formula & case & theory & remark & segregation energy from the film's middle (negative if favorable) [eV per Dy] \\
\hline
freestanding HfO$_{2}$ membrane with ($\bar{1}$11) faces and 6 cation layers, derived from the monoclinic P21/c polymorph & no surface passivation, Dy incorporated on Hf sites of the second cation layer from the top, 2 per 44 Å² cell along with 1 oxygen vacancy & PBEsol on r²SCAN+rVV10 geometries & the same calculation in r2SCAN+rVV10 missed its lab check & -0.316 \\